DFT results

## Ta3Nb3C4N2 (Pm), +1.5% uniaxial strain along [001]
DFT (PBE) results
electronic DOS in a window of about ±0.4 eV centered on the Fermi energy: 0.453 states/eV per atom
strain-induced change in total energy: 2.135 meV/atom
stress along the uniaxial loading direction (positive for tension): 3.936 GPa

## half-Heusler MnCoSb (F-43m)
DFT (PBEsol) results
net magnetization: 1.08 Bohr magnetons per atom
lab value: saturation moment per atom 1.33 μB (C1b)